Calculated properties

am-InGaZnO4, O atom (neighbours Ga at 1.86 Å (which has 4 O), Zn at 1.91 Å (4 O), Ga at 1.93 Å (5 O); 2.43 Å from the defect) at interstitial H (charge 0; as H on metal; nearest metals Zn at 1.8 Å, Zn at 2.4 Å, Ga at 2.4 Å, In at 2.5 Å and In at 2.9 Å) by LAK on r2SCAN geometries (remark: a learned potential made the glass; this form is never the stable one in HSE06) => isotropic ¹⁷O hyperfine coupling -28.6 MHz, principal ¹⁷O hyperfine value (smallest in size) -13.3 MHz, principal ¹⁷O hyperfine value (middle in size) -13.4 MHz, principal ¹⁷O hyperfine value (largest in size) -59.0 MHz
a-InGaO (In:Ga = 1:1), O atom (neighbours Ga at 1.80 Å (which has 4 O), Ga at 2.08 Å (5 O), In at 2.14 Å (4 O); 3.62 Å from the defect) at an O vacancy holding one H (charge 0; as H on metal; the missing O was bonded to 2 In and 1 Ga; nearest metals Ga at 1.8 Å, In at 2.3 Å, In at 2.6 Å, In at 3.7 Å and In at 3.7 Å) by LAK on r2SCAN geometries (remark: not checked against measurements; a learned potential made the glass; it may ionize in a larger cell; this form is never the stable one in HSE06) => isotropic ¹⁷O hyperfine coupling -97.0 MHz, principal ¹⁷O hyperfine value (smallest in size) -84.0 MHz, principal ¹⁷O hyperfine value (middle in size) -84.0 MHz, principal ¹⁷O hyperfine value (largest in size) -124 MHz
amorphous In-Ga-Zn oxide (In:Ga:Zn = 3:1:2), O atom (neighbours Zn at 2.04 Å (which has 5 O), Zn at 2.05 Å (5 O), In at 2.12 Å (3 O), In at 2.20 Å (6 O); 2.85 Å from the defect) at an O vacancy holding one H (charge 0; as H on metal; the missing O was bonded to 3 In; nearest metals In at 2.0 Å, In at 2.2 Å, In at 2.4 Å, Zn at 3.4 Å and Zn at 3.5 Å) by r²SCAN (remark: not checked against measurements; a learned potential made the glass; it may ionize in a larger cell; this form is never the stable one in HSE06) => isotropic ¹⁷O hyperfine coupling -45.6 MHz, principal ¹⁷O hyperfine value (smallest in size) -36.9 MHz, principal ¹⁷O hyperfine value (middle in size) -37.1 MHz, principal ¹⁷O hyperfine value (largest in size) -62.6 MHz
a-GaZnO (Ga:Zn = 5:1), O atom (neighbours Ga at 1.84 Å (which has 4 O), Ga at 1.86 Å (3 O), Ga at 1.94 Å (5 O); 3.21 Å from the defect) at an O vacancy holding one H (charge 0; as H on metal; the missing O was bonded to 3 Ga; nearest metals Ga at 1.6 Å, Ga at 1.8 Å, Ga at 2.0 Å, Ga at 3.5 Å and Ga at 3.5 Å) by r²SCAN (remark: not checked against measurements; a learned potential made the glass; the structure isn't a minimum in HSE06; this form is never the stable one in HSE06) => isotropic ¹⁷O hyperfine coupling -39.6 MHz, principal ¹⁷O hyperfine value (smallest in size) -26.2 MHz, principal ¹⁷O hyperfine value (middle in size) -26.3 MHz, principal ¹⁷O hyperfine value (largest in size) -66.4 MHz
am-Ga2O3, O atom (neighbours Ga at 1.82 Å (which has 4 O), Ga at 1.86 Å (5 O), Ga at 2.29 Å (5 O); 2.46 Å from the defect) at an O vacancy (charge +1; the missing O was bonded to 3 Ga; nearest metals Ga at 1.7 Å, Ga at 2.0 Å, Ga at 2.8 Å, Ga at 3.1 Å and Ga at 3.4 Å) by r²SCAN (remark: not checked against measurements; a learned potential made the glass; it may ionize in a larger cell; this form is never the stable one in HSE06) => isotropic ¹⁷O hyperfine coupling -72.8 MHz, principal ¹⁷O hyperfine value (smallest in size) -65.3 MHz, principal ¹⁷O hyperfine value (middle in size) -65.5 MHz, principal ¹⁷O hyperfine value (largest in size) -87.7 MHz
amorphous In-Ga-Zn-O (In:Ga:Zn = 3:1:1), O atom (neighbours In at 2.16 Å (which has 6 O), In at 2.16 Å (4 O), In at 2.19 Å (5 O), In at 2.34 Å (6 O); 3.25 Å from the defect) at an O vacancy (charge +1; the missing O was bonded to 1 In and 3 Zn; nearest metals In at 2.1 Å, Zn at 2.2 Å, Zn at 2.5 Å, Zn at 2.7 Å and Zn at 3.3 Å) by r²SCAN (remark: not checked against measurements; a learned potential made the glass; it may ionize in a larger cell; this form is never the stable one in HSE06) => isotropic ¹⁷O hyperfine coupling -70.7 MHz, principal ¹⁷O hyperfine value (smallest in size) -63.9 MHz, principal ¹⁷O hyperfine value (middle in size) -64.4 MHz, principal ¹⁷O hyperfine value (largest in size) -83.8 MHz
amorphous In-Ga-Zn-O (In:Ga:Zn = 1:3:2), O atom (neighbours Ga at 1.88 Å (which has 4 O), Zn at 2.05 Å (4 O), Zn at 2.10 Å (5 O), Zn at 2.14 Å (5 O); 2.47 Å from the defect) at an O vacancy (charge +1; the missing O was bonded to 3 Ga; nearest metals Ga at 1.7 Å, Ga at 1.7 Å, Zn at 3.1 Å, Ga at 3.3 Å and Zn at 3.3 Å) by r²SCAN (remark: not checked against measurements; a learned potential made the glass; this form is never the stable one in HSE06) => isotropic ¹⁷O hyperfine coupling -48.1 MHz, principal ¹⁷O hyperfine value (smallest in size) -37.7 MHz, principal ¹⁷O hyperfine value (middle in size) -38.2 MHz, principal ¹⁷O hyperfine value (largest in size) -68.3 MHz
a-InZnO (In:Zn = 1:1), O atom (neighbours Zn at 1.95 Å (which has 4 O), In at 2.09 Å (5 O), In at 2.11 Å (5 O); 2.64 Å from the defect) at an O vacancy (charge +1; the missing O was bonded to 2 In and 1 Zn; nearest metals In at 1.9 Å, In at 2.0 Å, Zn at 2.1 Å, Zn at 3.4 Å and Zn at 3.4 Å) by r²SCAN (remark: not checked against measurements; a learned potential made the glass; it may ionize in a larger cell; this form is never the stable one in HSE06) => isotropic ¹⁷O hyperfine coupling -50.7 MHz, principal ¹⁷O hyperfine value (smallest in size) -44.1 MHz, principal ¹⁷O hyperfine value (middle in size) -44.8 MHz, principal ¹⁷O hyperfine value (largest in size) -63.3 MHz
amorphous In-Ga-Zn-O (In:Ga:Zn = 2:3:1), O atom (neighbours Zn at 1.85 Å (which has 3 O), In at 2.06 Å (4 O), In at 2.10 Å (6 O); 3.24 Å from the defect) at an O vacancy holding one H (charge 0; as H on metal; the missing O was bonded to 1 In and 2 Ga; nearest metals In at 2.0 Å, Zn at 2.2 Å, In at 3.1 Å, Ga at 3.2 Å and Ga at 3.2 Å) by HSE06 on r2SCAN geometries (remark: not checked against measurements; a learned potential made the glass; this form is never the stable one in HSE06) => isotropic ¹⁷O hyperfine coupling -66.3 MHz, principal ¹⁷O hyperfine value (smallest in size) -55.6 MHz, principal ¹⁷O hyperfine value (middle in size) -56.1 MHz, principal ¹⁷O hyperfine value (largest in size) -87.1 MHz
a-GaZnO (Ga:Zn = 1:2), O atom (neighbours Zn at 1.92 Å (which has 4 O), Zn at 1.96 Å (5 O), Zn at 1.97 Å (4 O), Ga at 2.21 Å (4 O); 2.95 Å from the defect) at an O vacancy (charge +1; the missing O was bonded to 1 Ga and 2 Zn; nearest metals Ga at 1.7 Å, Zn at 1.9 Å, Zn at 2.3 Å, Ga at 3.0 Å and Ga at 3.5 Å) by HSE06 on r2SCAN geometries (remark: not checked against measurements; a learned potential made the glass; this form is never the stable one in HSE06) => isotropic ¹⁷O hyperfine coupling -53.4 MHz, principal ¹⁷O hyperfine value (smallest in size) -42.8 MHz, principal ¹⁷O hyperfine value (middle in size) -43.0 MHz, principal ¹⁷O hyperfine value (largest in size) -74.5 MHz
a-GaZnO (Ga:Zn = 1:5), O atom (neighbours Zn at 1.93 Å (which has 3 O), Zn at 1.95 Å (4 O), Zn at 2.00 Å (4 O), Zn at 2.14 Å (5 O); 3.65 Å from the defect) at an O vacancy (charge +1; the missing O was bonded to 5 Zn; nearest metals Zn at 2.2 Å, Zn at 2.2 Å, Zn at 2.3 Å, Zn at 2.4 Å and Zn at 2.7 Å) by HSE06 on r2SCAN geometries (remark: not checked against measurements; a learned potential made the glass; it may ionize in a larger cell; this form is never the stable one in HSE06) => isotropic ¹⁷O hyperfine coupling -39.0 MHz, principal ¹⁷O hyperfine value (smallest in size) -30.3 MHz, principal ¹⁷O hyperfine value (middle in size) -30.7 MHz, principal ¹⁷O hyperfine value (largest in size) -56.1 MHz
amorphous In-Ga-Zn-O (In:Ga:Zn = 1:1:2), O atom (neighbours Zn at 1.94 Å (which has 3 O), Zn at 1.99 Å (3 O), In at 2.25 Å (6 O), In at 2.26 Å (5 O); 2.8 Å from the defect) at an O vacancy (charge +1; the missing O was bonded to 1 In, 1 Ga and 2 Zn; nearest metals Zn at 1.7 Å, Zn at 2.0 Å, In at 2.3 Å, Ga at 2.9 Å and Ga at 3.7 Å) by HSE06 on r2SCAN geometries (remark: not checked against measurements; a learned potential made the glass; this form is never the stable one in HSE06) => isotropic ¹⁷O hyperfine coupling -55.4 MHz, principal ¹⁷O hyperfine value (smallest in size) -44.3 MHz, principal ¹⁷O hyperfine value (middle in size) -44.6 MHz, principal ¹⁷O hyperfine value (largest in size) -77.4 MHz
amorphous In-Ga-Zn-O (In:Ga:Zn = 4:1:1), O atom (neighbours Ga at 1.86 Å (which has 4 O), In at 2.10 Å (5 O), In at 2.20 Å (6 O); 2.3 Å from the defect) at interstitial H (charge 0; as H on metal; nearest metals In at 2.2 Å, In at 2.6 Å, Ga at 2.6 Å, In at 2.7 Å and In at 3.0 Å) by LAK on r2SCAN geometries (remark: a learned potential made the glass; the structure isn't a minimum in HSE06; this form is never the stable one in HSE06) => isotropic ¹⁷O hyperfine coupling -25.9 MHz, principal ¹⁷O hyperfine value (smallest in size) -13.4 MHz, principal ¹⁷O hyperfine value (middle in size) -13.9 MHz, principal ¹⁷O hyperfine value (largest in size) -50.4 MHz
amorphous In-Ga-Zn oxide (In:Ga:Zn = 2:1:2), O atom (neighbours Ga at 1.87 Å (which has 5 O), Zn at 1.92 Å (4 O), Zn at 1.98 Å (5 O); 3.32 Å from the defect) at an O vacancy (charge +1; the missing O was bonded to 1 In and 3 Zn; nearest metals In at 2.2 Å, Zn at 2.2 Å, Zn at 2.3 Å, Zn at 2.5 Å and Zn at 3.7 Å) by r²SCAN (remark: not checked against measurements; a learned potential made the glass; it may ionize in a larger cell; this form is never the stable one in HSE06) => isotropic ¹⁷O hyperfine coupling -44.9 MHz, principal ¹⁷O hyperfine value (smallest in size) -39.4 MHz, principal ¹⁷O hyperfine value (middle in size) -39.5 MHz, principal ¹⁷O hyperfine value (largest in size) -55.8 MHz
a-InZnO (In:Zn = 2:1), O atom (neighbours Zn at 1.86 Å (which has 4 O), In at 2.04 Å (5 O), In at 2.13 Å (6 O); 2.33 Å from the defect) at an O vacancy holding two H (charge +1; as two H on metals; the missing O was bonded to 3 In and 1 Zn; nearest metals In at 2.2 Å, In at 2.2 Å, In at 2.5 Å, Zn at 2.6 Å and In at 3.3 Å) by r²SCAN (remark: a learned potential made the glass; the structure isn't a minimum in HSE06; this form is never the stable one in HSE06) => isotropic ¹⁷O hyperfine coupling -34.9 MHz, principal ¹⁷O hyperfine value (smallest in size) -13.4 MHz, principal ¹⁷O hyperfine value (middle in size) -14.3 MHz, principal ¹⁷O hyperfine value (largest in size) -77.1 MHz
amorphous In-Ga-Zn oxide (In:Ga:Zn = 5:1:6), O atom (neighbours Zn at 1.97 Å (which has 3 O), Zn at 1.99 Å (4 O), Zn at 2.00 Å (4 O), In at 2.33 Å (6 O); 2.31 Å from the defect) at an O vacancy (charge +1; the missing O was bonded to 4 Zn; nearest metals Zn at 1.8 Å, Zn at 1.8 Å, Zn at 1.9 Å, Zn at 2.1 Å and Ga at 3.4 Å) by r²SCAN (remark: not checked against measurements; a learned potential made the glass; it may ionize in a larger cell; this form is never the stable one in HSE06) => isotropic ¹⁷O hyperfine coupling -47.2 MHz, principal ¹⁷O hyperfine value (smallest in size) -39.9 MHz, principal ¹⁷O hyperfine value (middle in size) -40.2 MHz, principal ¹⁷O hyperfine value (largest in size) -61.4 MHz
amorphous In-Ga oxide (In:Ga = 1:5), O atom (neighbours Ga at 1.89 Å (which has 5 O), Ga at 1.96 Å (4 O), Ga at 2.02 Å (4 O), In at 2.58 Å (5 O); H at 2.29 Å; 1.7 Å from the defect) at an O vacancy holding one H (charge 0; as H on metal; the missing O was bonded to 3 Ga; nearest metals Ga at 1.7 Å, Ga at 1.8 Å, Ga at 2.2 Å, Ga at 3.4 Å and Ga at 3.5 Å) by LAK on r2SCAN geometries (remark: not checked against measurements; a learned potential made the glass; it may ionize in a larger cell; this form is never the stable one in HSE06) => isotropic ¹⁷O hyperfine coupling -134 MHz, principal ¹⁷O hyperfine value (smallest in size) -118 MHz, principal ¹⁷O hyperfine value (middle in size) -119 MHz, principal ¹⁷O hyperfine value (largest in size) -166 MHz
amorphous In-Ga-Zn-O (In:Ga:Zn = 2:1:1), O atom (neighbours Zn at 1.99 Å (which has 4 O), In at 2.16 Å (6 O), In at 2.19 Å (5 O), Ga at 2.21 Å (5 O); 3.92 Å from the defect) at an O vacancy holding one H (charge 0; as H on metal; the missing O was bonded to 3 In and 1 Zn; nearest metals In at 1.8 Å, Zn at 2.1 Å, In at 2.2 Å, In at 2.4 Å and Ga at 3.3 Å) by LAK on r2SCAN geometries (remark: not checked against measurements; a learned potential made the glass; it may ionize in a larger cell; this form is never the stable one in HSE06) => isotropic ¹⁷O hyperfine coupling -80.0 MHz, principal ¹⁷O hyperfine value (smallest in size) -64.0 MHz, principal ¹⁷O hyperfine value (middle in size) -65.0 MHz, principal ¹⁷O hyperfine value (largest in size) -110 MHz
amorphous In-Ga-Zn-O (In:Ga:Zn = 1:1:4), O atom (neighbours Zn at 1.97 Å (which has 5 O), Zn at 1.97 Å (4 O), Zn at 2.00 Å (4 O); H at 2.26 Å; 2.26 Å from the defect) with the most spin in its sphere at interstitial H (charge 0; as H on metal; nearest metals Zn at 1.8 Å, Zn at 1.9 Å, Zn at 2.9 Å, Zn at 2.9 Å and Ga at 3.2 Å) by r²SCAN (remark: a learned potential made the glass; this form is never the stable one in HSE06) => isotropic ¹⁷O hyperfine coupling -66.0 MHz, principal ¹⁷O hyperfine value (smallest in size) -21.0 MHz, principal ¹⁷O hyperfine value (middle in size) -21.0 MHz, principal ¹⁷O hyperfine value (largest in size) -156 MHz
amorphous Ga-Zn oxide (Ga:Zn = 1:1), O atom (neighbours Ga at 1.86 Å (which has 4 O), Ga at 1.88 Å (4 O), Ga at 1.92 Å (3 O); 3.09 Å from the defect) at an O vacancy (charge +1; the missing O was bonded to 2 Ga and 1 Zn; nearest metals Ga at 1.8 Å, Zn at 2.2 Å, Ga at 2.9 Å, Zn at 2.9 Å and Ga at 3.2 Å) by r²SCAN (remark: not checked against measurements; a learned potential made the glass; this form is never the stable one in HSE06) => isotropic ¹⁷O hyperfine coupling -51.1 MHz, principal ¹⁷O hyperfine value (smallest in size) -43.6 MHz, principal ¹⁷O hyperfine value (middle in size) -43.9 MHz, principal ¹⁷O hyperfine value (largest in size) -65.7 MHz
a-InZnO (In:Zn = 1:3), O atom (neighbours Zn at 1.88 Å (which has 4 O), Zn at 2.04 Å (4 O), In at 2.24 Å (6 O), In at 2.25 Å (5 O); 2.37 Å from the defect) at interstitial H (charge 0; as H on metal; nearest metals Zn at 1.8 Å, Zn at 2.0 Å, In at 2.3 Å, In at 3.0 Å and Zn at 3.1 Å) by HSE06 on r2SCAN geometries (remark: a learned potential made the glass; the structure isn't a minimum in HSE06; this form is never the stable one in HSE06) => isotropic ¹⁷O hyperfine coupling -33.8 MHz, principal ¹⁷O hyperfine value (smallest in size) -20.4 MHz, principal ¹⁷O hyperfine value (middle in size) -20.5 MHz, principal ¹⁷O hyperfine value (largest in size) -60.6 MHz
amorphous In-Ga-Zn-O (In:Ga:Zn = 4:2:3), O atom (neighbours Ga at 1.92 Å (which has 3 O), Ga at 2.02 Å (5 O), In at 2.19 Å (6 O), In at 2.22 Å (6 O); 2.96 Å from the defect) at an O vacancy (charge +1; the missing O was bonded to 1 In, 1 Ga and 1 Zn; nearest metals Ga at 1.7 Å, Zn at 1.9 Å, In at 2.1 Å, In at 3.2 Å and Ga at 3.3 Å) by LAK on r2SCAN geometries (remark: not checked against measurements; a learned potential made the glass; this form is never the stable one in HSE06) => isotropic ¹⁷O hyperfine coupling -34.0 MHz, principal ¹⁷O hyperfine value (smallest in size) -27.0 MHz, principal ¹⁷O hyperfine value (middle in size) -27.2 MHz, principal ¹⁷O hyperfine value (largest in size) -47.9 MHz
amorphous In-Ga-Zn-O (In:Ga:Zn = 2:1:3), O atom (neighbours Zn at 1.89 Å (which has 3 O), Zn at 1.91 Å (4 O), Zn at 2.06 Å (4 O), Zn at 2.21 Å (5 O); 5.06 Å from the defect) at an O vacancy (charge +1; the missing O was bonded to 3 In and 1 Zn; nearest metals In at 2.3 Å, In at 2.4 Å, Zn at 2.5 Å, In at 2.8 Å and Ga at 3.0 Å) by LAK on r2SCAN geometries (remark: not checked against measurements; a learned potential made the glass; this form is never the stable one in HSE06) => isotropic ¹⁷O hyperfine coupling -25.6 MHz, principal ¹⁷O hyperfine value (smallest in size) -14.2 MHz, principal ¹⁷O hyperfine value (middle in size) -14.5 MHz, principal ¹⁷O hyperfine value (largest in size) -48.1 MHz
amorphous Ga-Zn oxide (Ga:Zn = 2:1), O atom (neighbours Ga at 1.87 Å (which has 4 O), Zn at 2.00 Å (4 O), Ga at 2.03 Å (5 O), Zn at 2.04 Å (6 O); 2.36 Å from the defect) at interstitial H (charge 0; as H on metal; nearest metals Zn at 1.7 Å, Ga at 1.9 Å, Ga at 2.6 Å, Zn at 2.8 Å and Ga at 3.4 Å) by HSE06 on r2SCAN geometries (remark: a learned potential made the glass; the structure isn't a minimum in HSE06; this form is never the stable one in HSE06) => isotropic ¹⁷O hyperfine coupling -35.4 MHz, principal ¹⁷O hyperfine value (smallest in size) -16.6 MHz, principal ¹⁷O hyperfine value (middle in size) -16.9 MHz, principal ¹⁷O hyperfine value (largest in size) -72.8 MHz
amorphous In-Ga-Zn-O (In:Ga:Zn = 1:3:6), O atom (neighbours Ga at 1.86 Å (which has 4 O), Ga at 1.93 Å (3 O), Zn at 1.93 Å (4 O); 2.73 Å from the defect) at an O vacancy (charge +1; the missing O was bonded to 2 Ga and 1 Zn; nearest metals Ga at 1.7 Å, Zn at 2.6 Å, Zn at 3.1 Å, Ga at 3.2 Å and Zn at 3.5 Å) by r²SCAN (remark: not checked against measurements; a learned potential made the glass; this form is never the stable one in HSE06) => isotropic ¹⁷O hyperfine coupling -82.0 MHz, principal ¹⁷O hyperfine value (smallest in size) -74.0 MHz, principal ¹⁷O hyperfine value (middle in size) -74.0 MHz, principal ¹⁷O hyperfine value (largest in size) -98.0 MHz
amorphous In-Ga-Zn-O (In:Ga:Zn = 1:4:1), O atom (neighbours Ga at 1.87 Å (which has 3 O), Zn at 2.14 Å (5 O), In at 2.21 Å (5 O), In at 2.32 Å (5 O); 2.86 Å from the defect) at an O vacancy (charge +1; the missing O was bonded to 2 Ga and 1 Zn; nearest metals Ga at 1.8 Å, Ga at 1.9 Å, Zn at 2.2 Å, Zn at 3.6 Å and Zn at 3.7 Å) by HSE06 on r2SCAN geometries (remark: not checked against measurements; a learned potential made the glass; this form is never the stable one in HSE06) => isotropic ¹⁷O hyperfine coupling -36.3 MHz, principal ¹⁷O hyperfine value (smallest in size) -25.5 MHz, principal ¹⁷O hyperfine value (middle in size) -25.8 MHz, principal ¹⁷O hyperfine value (largest in size) -57.8 MHz